First-principles data

compound & symmetry & case & functional & surface energy [J/m²] \\
\hline
CaLaSn2 & Amm2 & (100) surface plane & r2SCAN & 0.72 \\